First-principles data

TiRu3O8 (Immm)
functional: r2SCAN meta-GGA
magnetic moment: 0.0 μB/atom

NaIr$_{4}$P$_{12}$ (Im$\bar{3}$, no. 204), 193Ir Mössbauer spectrum
functional: r2SCAN meta-GGA
isomer shift against Ir metal (Ir): 0.34 mm/s

IrNb$_{3}$S$_{8}$ (C2/c, no. 15)
functional: r²SCAN+rVV10
mean Bader charge (Ir): 0.45 e
mean Bader charge (Nb): 1.85 e
mean Bader charge (S): -0.75 e

C$_{4}$H$_{4}$N$_{6}$O$_{7}$ (P$\bar{1}$, no. 2)
functional: r²SCAN+rVV10
electron effective mass: 15.00 m_e

LuCuGa$_{2}$ (Cmcm, no. 63)
functional: r2SCAN meta-GGA
electrons per atom (filled shells, Lu 5d): 2.3
band centre from the Fermi level (filled shells, Lu 5d): -3.00 eV
electrons per atom (filled shells, Lu 4f): 14
band centre from the Fermi level (filled shells, Lu 4f): -5.15 eV
electrons per atom (filled shells, Cu 3d): 9.6
band centre from the Fermi level (filled shells, Cu 3d): -3.79 eV

Rb$_{2}$MgNiF$_{6}$ (P4/mmm, no. 123)
functional: r²SCAN+U
quadrupole coupling size (Mg): 0.126 MHz
highest NQR line (Mg): 0.038 MHz
field gradient Vzz (Ni): 0.066 ×10²¹ V/m²
field gradient's asymmetry (Ni): 0.00
quadrupole coupling size (Ni): 0.259 MHz
highest NQR line (Ni): 0.130 MHz

CaY$_{2}$Pd$_{3}$Al$_{3}$ (Amm2, no. 38)
functional: r2SCAN meta-GGA
resistivity times mean free path along worst axis: 25.2 ×10⁻¹⁶ Ω m²

TlGd(SeO$_{4}$)$_{2}$ (P$\bar{3}$m1, no. 164)
functional: r²SCAN shifted to the HSE06 gap
refractive index at 589 nm (across c): 1.72
refractive index at 589 nm (along c): 1.76

Na2Cr(AsO4)(CO3) (P21/m)
functional: r²SCAN+U shifted to the HSE06 gap
refractive index at 589 nm (along b): 1.62
refractive index at 589 nm (nearly perpendicular to the bc plane): 1.66
refractive index at 589 nm (at 9° from c): 1.74

K$_{2}$InGa$_{3}$I$_{6}$ (C2/m, no. 12)
functional: r²SCAN+rVV10
mean Bader basin volume (K): 22.2 Å³
mean Bader basin volume (In): 32.5 Å³
mean Bader basin volume (Ga): 25.3 Å³
mean Bader basin volume (I): 51.4 Å³

C3H15Cl3MnNO3P (P21)
functional: r²SCAN+rVV10
electrons per atom (filled shells, C 2p): 3.4
band centre from the valence band top (filled shells, C 2p): -5.79 eV
electrons per atom (filled shells, P 3p): 1.6
band centre from the valence band top (filled shells, P 3p): -5.83 eV
electrons per atom (filled shells, O 2p): 5.0
band centre from the valence band top (filled shells, O 2p): -5.14 eV

Cu$_{2}$Se$_{3}$S (Pm, no. 6)
functional: r2SCAN meta-GGA
formation energy: -0.1 eV/atom